| crystal | space group | system | method | remark | top zone-centre optical mode [cm⁻¹] |
|---|---|---|---|---|---|
| NbSe$_{2}$ | - | two-dimensional crystal | PBE | without LO-TO splitting | 283 |
| MoWS$_{2}$Se$_{2}$ | Pm | - | GFN1-xTB (tight binding) | without LO-TO splitting | 421 |